PBEsol on HSE06 geometries run on α-aluminum(III) oxide (R3̄c), zinc dopant on an aluminum site neighboring a zinc dopant on an aluminum site, charge -1, spin 1/2, about C1 symmetry, nucleus: O with 3 Al at 1.82 to 1.95 Å and 1 Zn at 2.15 Å, 2.78 Å from the atom with the most spin (remark: HSE06, which gave the structure, may spread the hole too far) finished: ¹⁷O isotropic hyperfine coupling constant = -7.14 MHz, A_dip(¹⁷O) (A∥ = A_iso + 2A_dip) = -12.4 MHz, site spin magnetisation (Voronoi-cell integration) = 0.076 electrons
r2SCAN on HSE06 geometries run on monoclinic hafnium(IV) oxide (P2₁/c), strontium dopant on a hafnium site neighboring a tungsten dopant on a hafnium site, charge -1, spin 1/2, about C1 symmetry, nucleus: O with 1 W at 1.95 Å and 2 Hf at 2.14 to 2.16 Å, 1.95 Å from the atom with the most spin (remark: in a test radical the isotropic part was over 25% off the all-electron value) finished: ¹⁷O isotropic hyperfine coupling constant = -1.57 MHz, A_dip(¹⁷O) (A∥ = A_iso + 2A_dip) = -5.34 MHz
DD-PBE0 on HSE06 geometries run on monoclinic zirconium(IV) oxide (P2₁/c), carbon dopant on an oxygen site neighboring a hafnium dopant on a zirconium site, charge +3, spin 1/2, on the O site with 3 Zr at a mean 2.09 Å, about C1 symmetry, nucleus: O with 3 Zr at 2.14 to 2.20 Å and 1 Hf at 2.30 Å, 2.54 Å from the atom with the most spin finished: ¹⁷O isotropic hyperfine coupling constant = -12.8 MHz, A_dip(¹⁷O) (A∥ = A_iso + 2A_dip) = -3.10 MHz, electric quadrupole interaction constant eQV_zz/h of O-17 = -1.05 MHz, site spin magnetisation (Voronoi-cell integration) = 0.024 electrons